Calculated properties

| crystal | system | method | remark | result |
|---|---|---|---|---|
| monoclinic ZrO₂ | germanium atom occupying a zirconium lattice site next to a silicon atom occupying a zirconium lattice site (Ge_Zr–Si_Zr), C1-symmetric defect with net charge 0 | r²SCAN | - | average distance between the defect Si atom and 4 neighboring O atoms 1.666 Å; total spin magnetic moment 0 μ_B |
| ZnO | lithium atom occupying a zinc lattice site next to a silicon atom occupying a zinc lattice site (Li_Zn–Si_Zn), charge state +1, Cs symmetry | RPBE at r²SCAN's lattice | further local modes may be missing | average distance between the defect Si atom and 4 neighboring O atoms 1.667 Å; average distance between the defect Li atom and 3 neighboring O atoms 1.903 Å |